The point defect V_Cu⁰ in Pd2CuSn in P4/mmm (32-atom cell) was studied in r²SCAN+D3(BJ)-ATM, where its density of states N(E) averaged over approximately EF ± 0.4 eV equals 0.356 states/eV per atom.
Within LDA, the (010) surface of IrTe5 in C2/m (8.1 Å film) (remark: doubtful: it includes the strain energy of another functional's geometry) is found to have a surface energy σ of 0.8 J/m².
Within HSE03, the (110) surface of Zr8N2O3 in C2/m (16.4 Å film) (remark: doubtful: it includes the strain energy of another functional's geometry) is found to have a surface energy σ of 2.1 J/m².
Within r²SCAN+rVV10, Ga substituting for Ge in Ti4Co7Ge6 in Im-3m (1 in 12) is found to have a density of states N(E) averaged over approximately EF ± 0.4 eV of 0.667 states/eV per atom.
Within M06-HF, MoOCl4 in I4 is found to have a theoretical energy gap of 8.0 eV.
Hf2ScPdCu2Zn3 in Amm2 was studied in SevenNet-0 (machine-learned potential), where its cell volume per atom equals 17 Å3/atom.
The (11-20) surface of NiBiTe in P3m1 (12.0 Å film) was studied in SG4, where its work function φ equals 4.4 eV.
Within HSE06, the (11-20) surface of Sr2IrZn in R3m (15.1 Å film) (remark: doubtful: it includes the strain energy of another functional's geometry) is found to have a surface energy σ of 0.7 J/m².
The (11-20) surface of BaRhZn2 in R3m (4.4 Å film) was studied in HSE06, where its density of states N(E) averaged over approximately EF ± 0.2 eV equals 0.335 states/eV per atom.
Au substituting for In in corundum-type In2O3 in R-3c (3.57% Au) was studied in r²SCAN+D4, where its net spin magnetic moment per cell equals 2 μ_B and its maximum site-projected spin moment equals 0.890 μ_B.
The (010) surface of Pt5AgZn6 in Cmmm (18.0 Å film) was studied in WC (remark: doubtful: it includes the strain energy of another functional's geometry), where its surface energy σ equals 2.0 J/m².
Within HSE06+D3(BJ), the point defect Se_S (site 4 of 10) in Hf2Zr2NbS10 in P3m1 (1 in 30) (remark: doubtful: it includes the strain energy of another functional's geometry) is found to have a substitutional energy of 0.5 eV.
Within HSE06, the point defect Al_Ga in GaB4As5 in Cm (1 in 5) is found to have a theoretical largest energy gap near the Fermi level of 1.077 eV and a theoretical energy gap between occupied and unoccupied states of 1.077 eV.
Within LDA, LaZnSi in P63/mmc is found to have a density of states N(E) averaged over approximately EF ± 0.4 eV of 0.606 states/eV per atom.
The (11-20) surface of La2AgSi3 in P-6m2 (4.2 Å film) was studied in HSE06, where its work function φ equals 3.4 eV.
Within PBEsol+SOC, a thin film exposing the (001) face of DyTiGe (about 8 Å thick, with Lu for the outermost Dy) is found to have a work function φ of 3.1 eV.